Simulation summary

MoO(AsO4) (P4/n, tetragonal) by r²SCAN+U+rVV10 -> valence-band hole effective mass within the ab plane 6.5 m_0, hole effective mass along the c axis 45 m_0
AcB12H12 (P31c, trigonal) by HSE06 -> largest unsigned sphere-projected magnetic moment among actinium sites 0.12 μ_B
ordered Na2AuSb0.5As0.5 (Amm2, orthorhombic) by r2SCAN -> energy offset between the first and second valence bands 0.07 eV
C22H18Cl2N2Pd (P-1, triclinic) by r²SCAN+rVV10 shifted to the HSE06 gap -> RI at 589 nm (almost normal to the bc plane) 1.67, index of refraction at 589 nm along a principal axis tilted 35° from b 1.93, n(589 nm) at 23° from c 2.04
Sr2Pd(OH)8 (P21/c, monoclinic) by r2SCAN -> electron DOS effective mass 6.3 m_0, Nc at 300 K 3.9e+20 per cm³, CB1–CB2 separation 0.00 eV, hole effective mass 13 m_0, hole density-of-states effective mass 17 m_0, NV (300 K) 1.7e+21 per cm³
HgAsP (P-1) by r²SCAN+rVV10 -> reflectance trough wavelength 720 nm, R_min at the reflectivity dip 37 %
Y2RhGe (P21/m, monoclinic) by r2SCAN -> interband imaginary permittivity ε″ at 0.5 eV 59, interband imaginary permittivity ε″ at 0.75 eV 32, interband imaginary permittivity ε″ at 1 eV 43, interband imaginary permittivity ε″ at 1.25 eV 31, interband imaginary permittivity ε″ at 1.5 eV 20, interband imaginary permittivity ε″ at 2 eV 17
PtCuAu14 (Amm2) by r2SCAN -> N(EF) with SOC 0.38 per eV per atom
Sr3Pt4Zn7 (C2/m, monoclinic) by r2SCAN -> Drude plasma frequency 3.71 eV, square root of the mean-square Fermi velocity 4.95 ×10⁵ m/s, ρλ 19.5 ×10⁻¹⁶ Ω m², minimum plasma frequency 3.17 eV, ħω_p (max) 4.50 eV, figure of merit ρλ along the optimal transport axis 14.0 ×10⁻¹⁶ Ω m²
Hf3Fe2Ru (P4/mmm, tetragonal) by r2SCAN -> Drude plasma frequency 3.40 eV, square root of the mean-square Fermi velocity 5.52 ×10⁵ m/s, ρλ 24.2 ×10⁻¹⁶ Ω m², minimum plasma frequency 3.02 eV, ħω_p (max) 3.58 eV, figure of merit ρλ along the optimal transport axis 22.0 ×10⁻¹⁶ Ω m²
VMo2O6 (P42/mnm) by r²SCAN+U -> interband imaginary permittivity ε″ at 0.5 eV 18, interband imaginary permittivity ε″ at 0.75 eV 22, interband imaginary permittivity ε″ at 1 eV 12, interband imaginary permittivity ε″ at 1.25 eV 6.1, interband imaginary permittivity ε″ at 1.5 eV 4.3, interband imaginary permittivity ε″ at 2 eV 2.8
BaRh2(P2O7)2 (P-1, triclinic) by r²SCAN with spin–orbit coupling -> spin-orbit-induced spin splitting in the valence band 0.00 meV, valence-band spin-splitting coefficient α 0.00 eV Å, conduction band spin-splitting energy 0.00 meV, coefficient α of the linear-in-k spin splitting in the conduction band 0.00 eV Å
ScMg2Pt9 (P4/mmm) by r2SCAN -> interband imaginary permittivity ε″ at 0.5 eV 49, interband imaginary permittivity ε″ at 0.75 eV 35, interband imaginary permittivity ε″ at 1 eV 32, interband imaginary permittivity ε″ at 1.25 eV 30, interband imaginary permittivity ε″ at 1.5 eV 26, interband imaginary permittivity ε″ at 2 eV 23
NiSb2O6 (P42/mnm) by r²SCAN+U -> electron DOS effective mass 0.28 m_0, Nc at 300 K 3.8e+18 per cm³, spacing of the two lowest conduction bands in the spin channel of the CBM 2.12 eV, hole effective mass 13 m_0, hole density-of-states effective mass 17 m_0, NV (300 K) 1.7e+21 per cm³
AgTe3 (Im-3m, cubic) by r²SCAN+rVV10 -> Ag 4d electron count per atom (filled states) 9.9, centre of gravity of the occupied Ag 4d states with respect to the Fermi energy -4.08 eV, Te 5s electron count per atom (filled states) 1.9, centre of gravity of the occupied Te 5s states with respect to the Fermi energy -11.53 eV, Te 5p electron count per atom (filled states) 4.2, centre of gravity of the occupied Te 5p states with respect to the Fermi energy -3.28 eV
MnPd2Pt9 (P4/mmm, tetragonal) by r2SCAN -> site-resolved magnetic moment (Mn) 4.09 μ_B, site-resolved magnetic moment (Pd) 0.05 μ_B
MgRuCuGa (F-43m) by r2SCAN -> interband imaginary permittivity ε″ at 0.5 eV 37, interband imaginary permittivity ε″ at 0.75 eV 28, interband imaginary permittivity ε″ at 1 eV 26, interband imaginary permittivity ε″ at 1.25 eV 18, interband imaginary permittivity ε″ at 1.5 eV 15, interband imaginary permittivity ε″ at 2 eV 11
Zr5RuSb3 (P63/mcm, hexagonal) by r2SCAN -> Drude plasma frequency 2.50 eV, square root of the mean-square Fermi velocity 2.32 ×10⁵ m/s, ρλ 20.4 ×10⁻¹⁶ Ω m², minimum plasma frequency 2.11 eV, ħω_p (max) 3.14 eV, figure of merit ρλ along the optimal transport axis 14.0 ×10⁻¹⁶ Ω m²
BaCa2Cu (Cmcm) by r2SCAN -> interstitial electron count per f.u. 0.07
Y6Rh5Zn (Immm, orthorhombic) by r2SCAN -> Re(ε) at 633 nm -5.4, imaginary part of the relative permittivity at 633 nm 9.0
Heusler Ru2FeSi by r2SCAN (remark: metallic, and in good metals electrons carry most of the heat) -> electronic thermal conductivity at 300 K from the Wiedemann–Franz law (PBEsol) 39 W m-1 K-1, bulk modulus divided by modulus of rigidity 1.97, longitudinal wave velocity 6.95 km s⁻¹, S-wave velocity VS 3.82 km s⁻¹, Debye velocity 4.26 km s⁻¹, θD 545 K, theoretical minimum κL 1.5 W m-1 K-1
Ti3VTe8 (R-3m) by r²SCAN+rVV10 -> volume per atom 27.9 Å³/atom
ScSe (P-6m2) by r2SCAN -> reflectance at 450 nm 27 %, reflectance at 550 nm 32 %, reflectance at 633 nm 33 %, reflectance at 650 nm 34 %
ScAgZn (P63/mmc) by r2SCAN -> ħω_p (intraband, unscreened) 4.50 eV, smallest principal Drude plasma energy ħω_p 4.02 eV, lowest plasmon energy 11.85 eV, plasmonic quality factor −ε1/ε2 at 633 nm 0.48, αs (opaque sample) 37 %, light transmittance τv of a 10 nm layer 34 %